Simulation summary

r²SCAN run on CaAu2AgZn2 [P-3m1, #164], -3% biaxial strain in (0001), no Poisson relaxation finished: mean density of states in a window of roughly ±0.2 eV centred on EF = 0.346 states/eV per atom, E_strained − E_unstrained = 27.70 meV per atom, mean in-plane normal stress in the tension-positive convention = -8.440 GPa
HSE06 run on Nb2Pt3 [I4/mmm] finished: calculated bandgap = 0.0 eV
rVV10 run on CoIrPt8 [P4/m, #83] finished: mean density of states in a window of roughly ±0.4 eV centred on EF = 1.419 states/eV per atom, near-EF spin polarization = -13.86 %, highest spin moment of any atom = 2.071 Bohr magnetons, energy relative to the composition-weighted average of CoPt4 and IrPt4 in their I4/m forms = -5.911 meV per atom
LDA run on Rb2HgGeSe4 [I-42m, #121] finished: V/N = 28 Å3/atom
r²SCAN run on Sn2Si2Ge3C [Cmm2] finished: calculated density = 5.109 g/cc, mean nearest-neighbour (NN) spacing = 2.235 Å, cell parameter a = 7.708 Å, length of lattice vector b = 7.890 Å, cell parameter along the c axis = 5.596 Å, mean Si NN distance = 2.007 Å
r²SCAN run on Ti2Rh [I4/mmm, #139], +0.5% biaxial strain parallel to (100) finished: min. optical phonon freq. at Γ (imag. as negative) = 171.3 cm^-1
PBEsol run on Li2SiTeO6 [R3, #146] (remark: without LO-TO splitting) finished: ω_max(Γ) = 713 cm^-1
HSE06 run on La2Ag3AuSi4 [C222, #21], external pressure of 4.5 GPa finished: min. optical phonon freq. at Γ (imag. as negative) = 80.37 cm^-1
BEEF-vdW run on NbNS [Immm, #71] finished: calculated bandgap = 0.0 eV
PBEsol run on W5Pb [Cmmm] finished: calculated density = 18.70 g/cc, mean nearest-neighbour (NN) spacing = 2.722 Å, cell parameter a = 4.502 Å, length of lattice vector b = 13.69 Å, cell parameter along the c axis = 3.247 Å, avg. 1NN shell distance (W site) = 2.892 Å
rev-vdW-DF2+SOC run on theta-manganese mononitride [I4/mmm, #139], +1.6% biaxial strain parallel to (001) finished: total magnetic moment per atom = 0.0 μB per atom
SOGGA run on layered lithium niobite, +1% biaxial strain parallel to (10-10) (remark: without LO-TO splitting) finished: ω_max(Γ) = 700 cm^-1